We ran r2SCAN+rVV10 on the reaction Cl* + H* → HCl(g) (recombinative desorption; both atoms leave one Si atom) with both atoms from the first of two neighbouring top atoms that aren't dimerised (SiH-Cl and SiH-H) on otherwise H-covered Si(001)-2×1, strained by +1.5% in its plane (2.44 nm² cell) (remark: this method missed its lab check on barriers) and found that its E_a is 2.72 eV and its reverse reaction barrier relative to the adsorbed product state is 0.49 eV.
When perovskite SrTiO3 with 1 Ba for Sr in 4 formula units ((001) film at +3% biaxial strain, space group Pm, pseudocubic axes a ≤ b) is calculated with LDA (remark: not checked against measurements; for one orientation of the dopants), the lattice parameter along the a axis is 3.996 Å, the unit cell parameter b is 3.996 Å, the unit-cell edge length c is 3.797 Å, the unit-cell volume per formula unit (V/Z) is 60.62 Å3 and the mean metal–anion–metal bridging angle between octahedra is 169.5 degrees.
When MoO(NH)(OH)* dissociation to MoO(NH)* + OH* on β-Mo2N(001) (Mo/N termination) is calculated with RPBE//rev-vdW-DF2 (remark: this method puts whole depositions too far uphill), the reaction energy at infinite separation of the adsorbed species is -0.01 eV.
When the gas-phase dissociative ionization e⁻ + IrCp(CO)(SMe2) → IrCp(SMe2)⁺ + CO + 2 e⁻ is calculated with PBE0-D3(BJ)//ωB97X-D3(BJ) (remark: not checked against measurements), the thermodynamic threshold (T = 0 K) is 8.93 eV.
When a free-standing (001) film of 6 cation layers cut from θ (C2/m) Al2O3 (indexed on a 11.8 × 2.9 × 5.6 Å cell, 2×1 cell, with 3 H2O taken up on each face per 34 Å² cell) is calculated with r2SCAN+rVV10 (remark: not checked against measurements; some molecules are loosely bound and turn easily; sensitive to the arrangement of H), the average M–O_3c bond length at the higher-vacuum-level surface is 1.79 Å, the average Bader charge of O bonded to 3 cations at the surface with the higher vacuum level is -1.66 e, the average M–O_4c bond length at the higher-vacuum-level surface is 1.93 Å, the average Bader charge of O bonded to 4 cations at the surface with the higher vacuum level is -1.68 e, the average bond length of OH bonded to 1 cation on the surface with the higher vacuum level is 1.74 Å and the average net Bader charge of OH with 1 cation neighbor at the higher-vacuum-level surface is -0.81 e.
When a 3C-SiC crystal (F-43m) with 3.0×10²¹ boron atoms per cubic centimeter incorporated on 6.25% of its silicon sites (periodic array of neutral dopants, at the undoped r2SCAN lattice, no spin-orbit coupling) is calculated with HSE06 on r2SCAN geometries (remark: not checked against measurements), the E_VBM − E_F is 0.287 eV and the E_C − E_F is 2.421 eV.
We ran r2SCAN+rVV10 on monoclinic (P21/c) ZrO2 with Ge on 6.25% of the cation sites and uncompensated vacancies on 3.12% of the O sites (stress-free, one quasi-random Zr30Ge2O62 cell) (remark: not checked against measurements) and found that its ΔE relative to the polar Pca2_1 phase is -16.8 meV per formula unit.
When solute N at the Mo(110)/bcc-Ta(110) CSL heterointerface (one solute atom per 0.63 nm², matched at 9:8 surface cells, rotated by 19.5°, Ta strained by 1.1% and 1.1%) is calculated with RPBE (remark: the same calculation in r2SCAN missed its lab check; an idealized interface, with no sites tried inside the Ta; an atom of the conductor has entered the other material), the effect of solute on work of separation, per solute atom, Rice-Wang (positive = cohesion-enhancing, negative = embrittling), Mo-side fracture surface carrying the solute is -0.53 eV.
We ran r2SCAN+rVV10 on the reaction Hf* + F* + Al(CH3)3(g) → Hf(CH3)* + AlF(CH3)2(g) at a top Hf atom (originally bonded to 6 F) on amorphous HfOF2 (a-HfOF2) (1.39 nm² cell) (remark: not checked against measurements; one site of one small amorphous model) and found that its reaction energy for uptake of the ligand is 0.23 eV.
When Y–O bond cleavage in Y(OH)2(H2O)-OY(OH)2(H2O) (a cluster model of Y2O3) by H3PO4 in aqueous solution (3 further explicit waters, etchant at 1 mol/L, a path on which the metal first binds the new group) is calculated with PBE0-D3(BJ)/SMD//B3LYP-D4 (remark: this method missed its lab check; no saddle was found, so a constrained structure stands in for it; in ωB97M-V/SMD it lies below a neighboring minimum, so is no barrier from that side; includes the metal's uptake of water; the metal may hold too few waters; forms with a further bridge, which can be much lower, were left out), the activation free energy from the separated reactants to the first transition state (Y–O bond formation) at 25 °C is -116.7 kJ mol⁻¹.
We ran transition-state theory on r2SCAN+rVV10 on tetrakis(dimethylamido)zirconium adsorbed on a full inhibitor layer of butanethiol (bound by BuSH → C4H9S* + ½ H2; 5.6 per nm²), less one molecule per cell, on clean TiN(100) (1.78 nm² cell) (remark: not checked against measurements; its electronic state is in doubt; the reference layer relaxed to a lower form; with estimated vibrations) and found that its decadic logarithm of the molecular desorption rate constant in s⁻¹ at 150 °C is 12.7.
We ran scalar-relativistic PBE0 on a two-atom system of uncharged Mo and Ag in free space (lowest electronic state found, head-on collision, by centre-of-mass energy) (remark: not checked against measurements) and found that its minimum interatomic separation R_min in a collision at 1 eV is 2.084 Å, its minimum interatomic separation R_min in a collision at 3 eV is 1.943 Å, its minimum interatomic separation R_min in a collision at 10 eV is 1.706 Å, its minimum interatomic separation R_min in a collision at 30 eV is 1.448 Å, its minimum interatomic separation R_min in a collision at 100 eV is 1.159 Å and its minimum interatomic separation R_min in a collision at 300 eV is 0.921 Å.
When an O atom (bonded to 1 In, 1 Ga and 2 Zn; 3.20 Å from the defect) at an O vacancy (charge 0; the missing O was bonded to 1 In and 2 Zn; nearest metals Zn at 1.6 Å, Zn at 1.7 Å, In at 1.9 Å, Zn at 3.0 Å and Zn at 3.0 Å) in amorphous In-Ga-Zn oxide (In:Ga:Zn = 1:3:6) is calculated with HSE06 on r2SCAN geometries (remark: such values missed their lab check; a learned potential made the glass), the C_Q(¹⁷O) is -2.28 MHz.
We ran transition-state theory on ωB97M(2)//PBE0-D3(BJ) on the gas-phase reaction Ge(OiPr)4 → Ge(OH)(OiPr)3 + propene (remark: not checked against measurements) and found that its log10 of the first-order rate coefficient at the high-pressure limit, in s⁻¹, at 200 °C is -13.1, its log10 of the first-order rate coefficient at the high-pressure limit, in s⁻¹, at 300 °C is -8.3 and its log10 of the first-order rate coefficient at the high-pressure limit, in s⁻¹, at 400 °C is -4.9.
We ran PBEsol on NiSi (space group Pnma) (MnP-type structure, axes b < a < c, in shear on (010) along [100], other stresses relaxed) (remark: not checked against measurements; not well converged with the k-mesh, so an early peak may not be real) and found that its engineering shear strain γ at the ideal shear strength is 14.9 %.
We ran RPBE//r2SCAN+rVV10 on the removal of one surface atom as AlBr3(g) on initially bare RuAl(110), after adsorbing 12.0 Br per nm² (1.00 nm² cell) (remark: not checked against measurements; a rebuilt layer, which a real surface needn't reach; an upper bound; r2SCAN+rVV10's magnetism here may be an artefact) and found that its removal energy at the easiest site found, with any ligands taken from the surface is 0.08 eV.
We ran RPBE//rev-vdW-DF2 on the reaction AlH2(Cp)* → AlH(Cp)* + H* on Al/Ir-terminated IrAl(110) (remark: a bond is so stretched that an adsorbate may be little more than its pieces; the saddle has no imaginary mode on a rigid slab) and found that its forward barrier E_a,fwd, referenced to the adsorbed reactant is 0.24 eV.
We ran r2SCAN+rVV10 on the reaction O-Hf(MeCp)2(OMe)* + O3 → O-Hf(MeCp)(OMe)(MeCpO3)* (oxidant's insertion; following O-H* + Hf(MeCp)2Me(OMe) → O-Hf(MeCp)2(OMe)* + CH4; the grafted Hf is bonded to one O of the surface) on α-cristobalite SiO2(101) surface with a single-silanol density of 4.9 nm⁻² (1.63 nm² cell) (remark: not checked against measurements) and found that its E_ads before reaction (negative = bound) is -0.65 eV, its reaction energy from separated reactants to product is -1.06 eV and its product energy referenced to the separated reactants, at the energetically preferred site found is -1.47 eV.
We ran r²SCAN on an O atom (bonded to 1 In, 1 Ga and 1 Zn; 3.01 Å from the defect) at an O vacancy (charge 0; the missing O was bonded to 1 In, 1 Ga and 1 Zn; nearest metals Ga at 1.5 Å, In at 1.9 Å, Zn at 2.2 Å, Ga at 3.3 Å and Ga at 3.4 Å) in InGaZnO4 (amorphous, low density, 4.75 g/cm³) (remark: not checked against measurements; a learned potential made the glass; with the core hole its sign may differ) and found that its initial-state contribution to the O 1s binding energy shift from the average over O atoms in the defect-free film is -0.75 eV and its ΔE_B(O 1s, initial state) with respect to the same site in the defect-free cell is -0.15 eV.
We ran DLPNO-CCSD(T)/CBS//B3LYP-D4 plus ωB97M-V/SMD solvation on the aqueous cleavage of the Si-C bond of Si(OH)3-CH2OH (a cluster model of a low-k film, as made or after a plasma) by HF2⁻ (3 further explicit waters, etchant at 1 mol/L, associative path) (remark: this method missed its lab check; B3LYP-D4 and ωB97M-V disagree, so the saddle may be misplaced) and found that its activation free energy at 25 °C (largest rise from the reactants or any earlier minimum) is 135.9 kJ mol⁻¹ and its log10 of the Eyring rate constant per bond (s⁻¹) at 25 °C and 1 M etchant is -11.0.
When gaseous AsH(iPr) (name: hydrido(isopropyl)arsenic) is calculated with ωB97M-V//ωB97X-D3(BJ), the As 4p character of the orbital vacated on vertical ionization is 95 % and the RMS radius of the vertically ionized orbital is 1.6 Å.
When the gas-phase reaction BH3 + H2O → BH2(OH) + H2 is calculated with PBE0-D3(BJ), the ΔrH(298 K) is -132.8 kJ mol⁻¹ and the reaction entropy at a temperature of 298 K and a pressure of 1 bar is -16 J/(mol K).
When O_i in a-In-Ga-Zn-O (In:Ga:Zn = 1:1:4) (at a site where it rests at charge 0 as a peroxide ion, with O bonded to Ga at 1.87 Å, Zn at 2.01 Å, and O bonded to In at 2.10 Å, Ga at 2.16 Å, Fermi level at the conduction band minimum, against ½O2) is calculated with r²SCAN (remark: a learned potential made the glass; not checked against measurements, and a related check on crystals missed; one site in one model; includes a lasting rearrangement of the glass; the holes would rather be in the valence band), the defect formation energy E^f[X^q] for q = 0 is 1.03 eV.
We ran optB88-vdW//rev-vdW-DF2 on adsorbed TaF4 on ε-TaN(10-11) (N termination) (remark: the same calculation in rev-vdW-DF2 missed its lab check on binding energies) and found that its harmonic Gibbs free energy of adsorption at 10 Pa and 200 °C is -3.06 eV, its harmonic Gibbs free energy of adsorption at 10 Pa and 300 °C is -2.76 eV and its harmonic Gibbs free energy of adsorption at 10 Pa and 400 °C is -2.47 eV.